Calculated properties

Within DFT-PBE, BaSbO2(OH)3 (P-1) is found to have a density of 4.43 g/cm³, an energy above competing phases of 25 meV/atom and a cohesive energy of 4.28 eV/atom.
Fe₂O₆ThU (No. 26) was studied in r2SCAN+U, where its largest atomic moment equals 3.42 μB, its magnetisation equals 0.19 T and its lead of parallel spins over the best other order equals -35 meV per magnetic atom.
Within DFT-r2SCAN, TaTcW₂ (No. 82) is found to have a volume of 16 Å³ per atom.
Within DFT-HSE06, Hf4Ta2O13 (Ima2) is found to have a theoretical least direct gap of 4.39 eV, a density of 10.68 g/cm³ and an energy above competing phases of 51 meV/atom.
Mg2NiCo2O5 (Immm) was studied in r2SCAN+U, where its net magnetic moment equals 0.0 μB per atom.
Na2Re2BAs2 (I4/mmm) was studied in DFT-r2SCAN, where its net magnetic moment equals 0.1 μB per atom.
Within DFT-PBE, Ba₃CrS₅ (No. 193) is found to have a volume of 25 Å³ per atom.
Within DFT-r2SCAN, WPt (Pmma) is found to have a formation energy of -0.2 eV per atom.
Within r2SCAN+U, rock-salt CoO (No. 225) is found to have a magnetisation of 0.00 T and a lead of parallel spins over the best other order of -69 meV per magnetic atom.
Within DFT-PBE, Gd₄P₂Se₃ (No. 71) is found to have a net magnetic moment of 0.0 μB per atom.
Within DFT-r2SCAN, MnPTa (No. 62) is found to have a largest atomic moment of 2.31 μB, a magnetisation of 0.00 T, a size of the spin polarisation at Fermi level of 0.0 % and a lead of parallel spins over the best other order of -114 meV per magnetic atom.
Fe₂GaMn₂N₅ (No. 5) was studied in DFT-r2SCAN (remark: the magnetic order is undecided), where its net magnetic moment equals 0.0 μB per atom.